Formula, Space group, Case, Theory, Remark, Result
amorphous In-Ga-Zn oxide (In:Ga:Zn = 5:1:6), -, "O atom (neighbours Ga at 1.85 Å (which has 4 O), Zn at 1.94 Å (4 O), Zn at 1.99 Å (5 O)), defect-free, quenched sample 2, 1 eV broadening, energy scale calibrated to ZnO's measured peak", r²SCAN with half a core hole, such values missed their lab check; a learned potential made the glass, onset of the O K-edge absorption (where the cross-section reaches 0.25 Mb) 532.32 eV; centroid of the O K-edge absorption (over 528 to 548 eV) 538.62 eV; peak energy of the O K-edge absorption (1st of 2 peaks) 535.0 eV; peak energy of the O K-edge absorption (2nd of 2 peaks) 539.1 eV
cyclo[C(CH2CH3)CH2CH2CH2CH2]* + * → cyclo[C(CH2CH3)CH2CH2CH2CH]* + H* over Ir(211), -, -, r²SCAN+rVV10//rev-vdW-DF2, not checked against measurements, reaction energy (each species adsorbed separately) -1.18 eV
amorphous Al2O3 sandwiched between TaN(001) electrodes with 4.8 additional O atoms/nm², -, Al atom (bonded to 5 O at 1.78 to 1.95 Å; 3.3 Å into the amorphous Al2O3 from the electrode's outer plane) in a stack, r²SCAN ΔSCF, "atoms' shifts narrowly missed their lab check; one small model of the interface; the stack has a lower, rebuilt form; the shift's zero is unsure by a few tenths of an eV; the frozen core made Al's shifts 12% off in test molecules", core-level Al 2p binding-energy shift (relative to the mean line 3 to 5.5 Å from the metal in the amorphous Al2O3) -0.20 eV
alpha-aluminium oxide, R-3c, "Sn_{Al}, charge 0, spin 1/2, about C3 symmetry, nucleus: O with 4 Al at 1.86 to 2.01 Å, 3.2 Å from the atom with the most spin, mean of 3 alike", PBEsol on HSE06 geometries, this charge is never the stable one, isotropic ¹⁷O hyperfine coupling a -7.61 MHz; axial ¹⁷O hyperfine coupling b (A∥ = a + 2b) -0.89 MHz; quadrupole coupling eQVzz/h of ¹⁷O 2.02 MHz; net spin on the atom (in its Voronoi cell) 0.012 electrons
gas-phase reaction [GaMe2(vinyl)]2 → 2 GaMe2(vinyl), -, -, a collision-limit estimate on PBE0-D3(BJ), not checked against measurements, log10 of an upper bound on the high-pressure rate constant in s⁻¹ (200 °C) 12.9
bare Ru(0001), -, "bis(ethylcyclopentadienyl)ruthenium adsorbed on a full inhibitor layer of CF3COOH (bound by CF3COOH → C2O2F3* + ½ H2; 6.3 per nm²), less one molecule per cell,, 1.57 nm² cell, gas at 10 Pa", transition-state theory on optB88-vdW//r²SCAN+rVV10, "not checked against measurements; the inhibitors move aside, over an unknown barrier; with estimated vibrations", "log10 of the equilibrium fractional coverage by the intact molecule, ignoring reactions (250 °C) -3.6"
"atomic Cl adsorbed on bare tetragonal SrTiO3(001), SrO-ended", -, coverage 0.83 per nm², ωB97M-V//r²SCAN+rVV10, not checked against measurements; the real surface's reconstruction is left out, adsorption energy (negative if bound) -2.07 eV; adsorption energy (against half a free Cl2 molecule) -0.82 eV
elementary step CH3CCH* + * → CH3C* + CH* on Si-terminated TiSi2(111) in the C54 phase, -, -, rev-vdW-DF2, -, C-C distance in the transition state (breaking bond) 2.07 Å; magnitude of the transition state's imaginary frequency (rigid slab) 311 cm-1; net Bader charge on the adsorbate in the transition state -2.64 e; zero-point correction to the forward barrier -0.09 eV
the reaction H2O* + O* → 2 OH* on Ni(111), -, -, optB88-vdW//rev-vdW-DF2, the same calculation in rev-vdW-DF2 missed its lab check; a lower minimum lies just before the saddle, activation barrier from the separately adsorbed reactants 0.33 eV
single Pt atom on free-standing ML 1H-MoS2 with a pair of nearest-neighbour vacant S columns, -, -, HSE06+rVV10 on r²SCAN+rVV10 geometries, not checked against measurements; leaving the opening costs more, barrier to pass through the sheet from where it lands 1.41 eV
β-Si3N4(0001) surface terminated with 6.0 NH2 and 6.0 NH per nm², -, "band of the antisymmetric N-H stretch of weakly hydrogen-bonded NH2 bonded to Si (3 modes per cell) at the reacting site after the step N-H* + SiMe3(NMe2) → N-SiMe2(NMe2)* + CH4, 1.5 nm² supercell", PBEsol, "not checked against measurements; the product may have lower forms; rough, from few k-points", "infrared intensity (per cell, summed over both in-plane directions) 270 km/mol"
a-Ga-Zn-O (cation ratio Ga:Zn = 1:2), -, "O vacancy (charge +1; the missing O was bonded to 1 Ga and 3 Zn; nearest metals Ga at 2.0 Å, Zn at 2.2 Å, Zn at 2.3 Å, Zn at 2.7 Å and Zn at 3.3 Å)", r2SCAN, not checked against measurements; a learned potential made the glass; this form is never the stable one in HSE06, "standard deviation of the whole ESR pattern from In, Ga and H hyperfine splittings 90.2 mT; standard deviation of the whole ESR pattern from In, Ga and H hyperfine splittings (without the nucleus that adds most) 2.4 mT; participation ratio of the spin (as a share of a cell of about 160 atoms) 0.036"
a-In-Ga-O (cation ratio In:Ga = 1:2), -, "O atom (bonded to 2 In and 1 Ga; 2.84 Å from the defect) at an O vacancy (charge +2; the missing O was bonded to 2 In and 1 Ga; nearest metals Ga at 2.1 Å, In at 2.4 Å, In at 2.7 Å, Ga at 3.0 Å and Ga at 3.4 Å)", HSE06 on r²SCAN geometries, such values missed their lab check; a learned potential made the glass, quadrupole coupling C_Q of ¹⁷O 5.64 MHz
gas-phase ion-pair formation e⁻ + SeMeCl → SeCl⁻ + CH3⁺ + e⁻, -, -, ωB97M-V//ωB97X-D3(BJ), not checked against measurements, thermochemical threshold energy at 0 K 9.93 eV
"Hf-substituted R3m InGaZnO4 (In-site fraction 6.25%, dopant density 7.7×10²⁰ cm⁻³)", -, "crystal with Ga and Zn in separate layers, periodic array of neutral dopants, at the undoped r2SCAN lattice, site symmetry 3m, no spin-orbit coupling", r2SCAN, "not checked against measurements; another form is close in energy, and other methods may prefer it", Fermi level above the conduction band edge (undoped host with as many electrons in rigid bands) 1.000 eV; density of states at the Fermi level (undoped host with as many electrons in rigid bands) 1.5e+21 per eV per cm³
Ag at the Cu(111)/TiN(111) coincidence interface with Ti-terminated TiN, -, "solute coverage 1 atom per 0.66 nm², 4:3 coincidence cell, 30° rotation, TiN strained -2.4% and -2.4%", RPBE, "the same calculation in r2SCAN missed its lab check; an idealized interface, with no sites tried inside the TiN; the conductor would break within itself first", Rice-Wang change in the work of separation per solute atom (negative if embrittling) (solute on the TiN fracture surface) -0.82 eV
O impurity in a Σ7 [-111](321) symmetric tilt boundary of BCC W, -, "at interstitial sites, 2.66 atoms nm⁻² of solute", r2SCAN, -, "shortest O-W distance 2.03 Å; Bader charge of the O solute -1.26 e; expansion normal to the boundary, relative to the clean one 0.19 Å"
Al_Hf–V_O complex at the 180° (010) domain wall in orthorhombic Pca2_1 HfO2, -, "for a complex in the +1 charge state at (0, 0, 0) and (-0.25, -0.25, -0.25) of the nonpolar parent cell, one per 53 Å² of wall, 3-fold oxygen site, tetragonal distortion unreversed, polar layers in registry", r²SCAN+rVV10, "not checked against measurements; the defect partly reverses its neighbours; uncorrected for its images' field, which can attract the wall", size of its energy difference between the two domains 0.697 eV
a free-standing (010) film of 8 cation layers cut from antipolar orthorhombic (Pbca) ZrO2, -, "indexed on a 10.1 × 5.3 × 5.1 Å cell, bare", PBEsol on r²SCAN+rVV10 geometries, not checked against measurements, surface energy (mean of both faces) 1.57 J/m²; energy relative to the bulk monoclinic (P21/c) phase 355.7 meV per cation; energy of the crystal that it was cut from relative to the bulk monoclinic (P21/c) phase 41.0 meV per cation; magnitude of the difference between its faces' vacuum levels 0.00 eV
gaseous Co(CO)(NO)(CNMe)⁻, -, "doublet, anion of: carbonyl(methyl isocyanide)(nitrosyl)cobalt", ωB97X-D3(BJ), -, Hirshfeld spin population on the nitrosyl ligand 1.33; Hirshfeld spin population on the methyl isocyanide ligand 0.48
Cl/Si(100)-(2×1) with Cl-Si-Si-Cl dimers, -, "etch step (*Ge)(*Si)SiCl2 + HCl(g) → (*Ge)SiCl3 + *SiH (HCl breaking the Si-Si back bond; once the site has reacted with 1 Cl2; Ge in place of one of the site's Si neighbours), 1.18 nm² supercell", HSE06-D3(BJ)//r²SCAN+rVV10, "includes the strain of a crowded layer; its k-points omit Γ, so the gap may be too wide", "calculated gap of the thin slab with its surface states (before the step) 1.93 eV; highest occupied level of the slab (before the step, relative to vacuum) -6.42 eV; lowest unoccupied level of the slab (before the step, relative to vacuum) -4.49 eV; calculated gap of the thin slab with its surface states (after the step, with any gaseous product gone) 2.09 eV; highest occupied level of the slab (after the step, with any gaseous product gone, relative to vacuum) -6.49 eV; lowest unoccupied level of the slab (after the step, with any gaseous product gone, relative to vacuum) -4.40 eV"
single Zr atom on suspended single-layer 1T-SnS2 with one V_S in the top face, -, -, r²SCAN+rVV10, "not checked against measurements; may not be converged; the highest hop lies on one face, not in the crossing; a lower state that displaces an atom of the sheet isn't counted", barrier to pass through the sheet from its deepest site 3.01 eV
appearance of F⁺ from gaseous SiHF2Br under electron impact (co-products: SiHFBr + 2 e⁻), -, -, B2GP-PLYP-D3(BJ)//ωB97X-D3(BJ), not checked against measurements, thermochemical threshold energy at 0 K 24.06 eV
elementary step CH3CH2OH* + I* → CH3CH2O* + HI* on Cu(111), -, -, rev-vdW-DF2, "this method missed its lab check; only an estimate, as no saddle converged", activation barrier from the separately adsorbed reactants 1.61 eV
pair of neutral Cd and Ba atoms in vacuum, -, "lowest state identified, spin-unrestricted SCF", scalar-relativistic r²SCAN, -, expectation value of S² (1.4 Å apart) 2.02; expectation value of S² (1.5 Å apart) 2.02; expectation value of S² (1.6 Å apart) 2.02; expectation value of S² (1.8 Å apart) 2.02; expectation value of S² (2 Å apart) 2.02; expectation value of S² (2.2 Å apart) 2.02
alpha-quartz silicon dioxide, P3_221, "V_{Si}-F_{O} pair, charge -2, spin 1/2, about C1 symmetry, nucleus: F with 1 Si at 1.57 Å, part of the defect, 2.68 Å from the atom with the most spin", PBEsol on HSE06 geometries, "HSE06, which gave the structure, may spread the hole too far; in a test radical the isotropic part was over 25% off the all-electron value", isotropic ¹⁹F hyperfine coupling a -10.2 MHz; axial ¹⁹F hyperfine coupling b (A∥ = a + 2b) 2.30 MHz
gas-phase reaction RuBr3 + NH3 → RuBr2(NH2) + HBr, -, -, r²SCAN-D4//PBE0-D3(BJ), not checked against measurements; a ground state's spin is unsure, reaction enthalpy at 298 K 70.3 kJ/mol
aqueous Sn–N bond scission via acid hydrolysis with H3O⁺ in a Sn(OH)3-NHSn(OH)3 cluster representing the oxidized surface of tin nitride, -, "3 extra explicit H2O, [etchant] = 1 M, hydrolysis pathway", ωB97M-V/C-PCM//B3LYP-D4, "this method missed its lab check; includes the metal's uptake of water; the metal may hold too few waters; forms with a further bridge, which can be much lower, were left out", Gibbs energy of the reactant complex relative to the separated reactants (25 °C) -99.1 kJ/mol; Gibbs energy of the product complex relative to the separated reactants (25 °C) -96.0 kJ/mol
Ti2N, P42/mnm, "Pt migration by the vacancy mechanism, on Ti's site, paired with a vacancy of Ti", PBEsol on r²SCAN geometries, not checked against measurements; activation energies built on it missed their lab check, migration barrier (within the (001) plane) 2.27 eV; upper bound on the migration barrier (in all three dimensions) 2.33 eV; top of the highest hop in which the guest moves (above the lowest guest-vacancy pair) 1.19 eV
Si vacancy defect on the Mn5Si3-type Ti5Si3(10-10) surface terminated by both Si and Ti atoms, -, "bulk-truncated surface, most stable termination", RPBE, the same calculation in r2SCAN missed its lab check on pure metals' adatoms; uses lower magnetic states in which it wasn't relaxed, "migration barrier (along [001]) 2.41 eV; activation energy of diffusion, formation plus migration (along [001], stoichiometric crystal at 300 °C) 3.01 eV"
gas-phase dissociative ionization e⁻ + SiH3(iBu) → SiH2(iBu) + H⁺ + 2 e⁻, -, -, ωB97M-V//ωB97X-D3(BJ), not checked against measurements, thermochemical threshold energy at 0 K 17.40 eV
"one Cr atom on free-standing monolayer 1H-MoS2 with two S vacancies, one in each face and as close as they can be", -, -, r²SCAN+rVV10, not checked against measurements; the top is a crossing of two electronic states; assumes that the spin changes freely, barrier to pass through the sheet from where it lands 3.16 eV